Computed values

Pt<sub>6</sub>Zn<sub>5</sub>Si (platinum zinc silicide) [No. 71]
functional: r²SCAN
E<sub>f</sub>: -0.62 eV atom⁻¹

PdZn4 [Cmmm]
functional: r²SCAN
E<sub>f</sub>: -0.21 eV atom⁻¹

ordered Mg<sub>3</sub>In<sub>0.75</sub>Ga<sub>0.25</sub> [No. 123]
functional: r²SCAN
E<sub>f</sub>: -0.10 eV atom⁻¹

C<sub>22</sub>H<sub>30</sub>N<sub>4</sub>O<sub>2</sub> [No. 2]
functional: r2SCAN+rVV10
E<sub>f</sub>: -0.13 eV atom⁻¹